Calculated properties

Crystal	Symmetry	System	Theory	Remark	Result
Y3AlO6	Cmc2_1	cobalt substitutional on aluminum, 1 out of 4	r2SCAN meta-GGA	-	substitution energy 5.44 eV
TiSn3S6Se2	P-3m1	neutral Ti interstitial, 36-atom cell, from the pure elements	rVV10	-	defect formation energy -1.83 eV
Ti3Nb3Ge2Si	P31m	-	r2SCAN meta-GGA	-	density of states within about 0.4 eV of the Fermi level 0.752 states/eV per atom
SrMg3SnN4	Cm	-	DFT (PBEsol)	-	volume 14.1 Å³/atom
MgFe3O4	Pm-3m	-	LAK	doubtful: it includes the strain energy of another functional's geometry	energy of mixing from FeO and MgO in the Fm-3m structure 43.56 meV/atom
Sc3ZnAl2	P4/mmm	(110) surface plane, film thickness 9.3 Å	r²SCAN+rVV10	doubtful: the cells may differ in a second way, such as a distortion that only some of them made, so their differences needn't come from the stated change	surface energy 1.55 J/m2
TiV3	Cmcm	(001) surface, 6.3 Å film	DFT (PBEsol)	-	surface energy 2.39 J/m2
FeNiMn12Pd2	Amm2	-	r2SCAN meta-GGA	-	net moment 2.79 μB/atom
LaCoC	P4_2/mmc	zirconium substitutional on lanthanum, 1 out of 8	HSE06 hybrid DFT	doubtful: it includes the strain energy of another functional's geometry	substitution energy -0.17 eV
Ga6Te2Se3S	Cm	two-dimensional (2D) nanosheet, 2-layer	SCAN+rVV10	doubtful	electron affinity 4.05 eV
VAlO3	P21/m	(100) surface, 19.6 Å film	HSE06 hybrid DFT	not the ground state	net moment 0.40 μB/atom
BaMgBiH	P4/nmm	-	r²SCAN+D3(BJ)	-	volume 26.0 Å³/atom
perovskite LaVO3	Pnma	bromine substitutional on oxygen (5-fold site), 1 out of 24	DFT (PBEsol)	not the ground state	density of states within about 0.4 eV of the Fermi level 0.470 states/eV per atom; spin polarisation near the Fermi level 86.16 %; net spin moment of the cell 16.97 μB; largest spin moment on one atom 1.622 μB
LaYNi4Sn2	P-6m2	(11-20) surface plane, film thickness 6.5 Å	r2SCAN meta-GGA	-	density of states within about 0.2 eV of the Fermi level 0.772 states/eV per atom
Sc2Rh5B2Si	P4/mbm	bismuth substitutional on silicon, 1 out of 4	HSE06 hybrid DFT	-	density of states within about 0.4 eV of the Fermi level 0.176 states/eV per atom
InGa4P3NSb	Cm	-	PET-OMat-S (machine-learned potential)	-	volume 21.3 Å³/atom